Computed values

CrFeIr2 (I-4m2)
functional: r2SCAN meta-GGA
remark: without LO-TO splitting
highest phonon wavenumber at q = 0 (without LO–TO splitting): 287 cm⁻¹

Ta6C5 (C2/m), -2% biaxial strain in the (001) plane
functional: DFT (PBEsol)
remark: without LO-TO splitting
highest phonon wavenumber at q = 0 (without LO–TO splitting): 738 cm⁻¹

AsClTe (P6_3mc), uniaxial strain ε = -2.4% along [1-100]
functional: rVV10
remark: without LO-TO splitting
highest phonon wavenumber at q = 0 (without LO–TO splitting): 248 cm⁻¹

thallium fluoride (P4/nmm), at a pressure of 2 GPa
functional: vdW-DF3-opt2
remark: without LO-TO splitting
highest phonon wavenumber at q = 0 (without LO–TO splitting): 217 cm⁻¹

cubic Cl3CsYb, +2.4% [110] uniaxial strain, lateral dimensions fixed
functional: r2SCAN meta-GGA
remark: without LO-TO splitting
highest phonon wavenumber at q = 0 (without LO–TO splitting): 235 cm⁻¹

AlHfTi6 (P-6m2)
functional: PET-OMat-S (machine-learned potential)
remark: without LO-TO splitting
highest phonon wavenumber at q = 0 (without LO–TO splitting): 251 cm⁻¹

Pt2Pd2In (Immm)
functional: PET-OMat-S (machine-learned potential)
remark: without LO-TO splitting
highest phonon wavenumber at q = 0 (without LO–TO splitting): 182 cm⁻¹

CdMgO2 (Pmmn)
functional: DFT (PBEsol)
remark: without LO-TO splitting
highest phonon wavenumber at q = 0 (without LO–TO splitting): 502 cm⁻¹